Simulation summary

[GGA-PBEsol] NaNCO (space group R3m): computed energy gap = 4.42 eV
[HSE06@PBE] calcia (CaO): computed energy gap = 5.61 eV [experiment: band gap = 7.0 eV]
[GGA-PBE] GaAlN₂ (space group R3m), under uniaxial strain of -0.5% in the [11̄00] direction: computed energy gap = 2.50 eV
[GGA-PBEsol] rocksalt cesium fluoride, under 6 GPa pressure: computed energy gap = 5.27 eV [experiment: CsF (Fm-3m) at ambient pressure: band gap = 10.0 eV]
[PBE+D3] Cd₂HgS₃ (space group P3m1): computed energy gap = 0.41 eV
[GGA-PBE] gallium(III) phosphide (GaP), under biaxial strain of -1.5% in the (001) plane: computed energy gap = 1.53 eV [experiment: GaP (F-43m): band gap = 2.24 eV (p-type)]
[HSE06@PBE] ZnH₂O₂ (space group P3̄m1): computed energy gap = 4.55 eV
[HSE06] magnesium iron hexahydride (Mg₂FeH₆) (space group Fm3̄m): computed energy gap = 4.24 eV
[r²SCAN] ZrNbN (space group P3m1), in the unit cell of ZrWN: computed energy gap = 0.00 eV
[HSE06@PBE] HgZnS₂ (space group P6₃mc): computed energy gap = 1.47 eV
[GW (G0W0 from PBEsol)] AlBN₂ (space group P4̄m2): computed energy gap = 4.54 eV
[r²SCAN+D3(BJ)] 2H-tin(IV) sulfide (space group P3̄m1), under biaxial strain of +2% in the (0001) plane, other dimensions fixed: computed energy gap = 1.61 eV [experiment: unstrained SnS2 (berndtite, P-3m1): band gap = 2.1 eV]